Simulation summary

When Al4Ge (R-3m) is calculated with DFT-r2SCAN, the spin polarisation of the current, negative for the minority spin is 0.00 %, the lowest plasma frequency of any direction is 10.78 eV, the highest plasma frequency of any direction is 10.87 eV, the resistivity times mean free path is 6.4 10⁻¹⁶ Ω m², the resistivity times mean free path, along the best axis is 6.3 10⁻¹⁶ Ω m² and the resistivity times mean free path, along the worst axis is 6.5 10⁻¹⁶ Ω m². When orthorhombic GaBO₃ (Cmcm) is calculated with DFT-r2SCAN, the density is 4.75 g/cm³, the energy above competing phases is 55 meV/atom and the cohesive energy is 5.80 eV/atom. We ran r2SCAN's bands fitted to HSE06's (with spin-orbit coupling) on monoclinic TaHfCu₆Te₇I (Cm) and found that its band gap of the bands used, in HSE06 with spin-orbit coupling is 1.70 eV. When monoclinic VNbP₄ (Cm) is calculated with Meep, on r2SCAN, the wire-grid extinction ratio at 365 nm is 57.0 dB and the wire-grid transmittance at 365 nm is 56 %.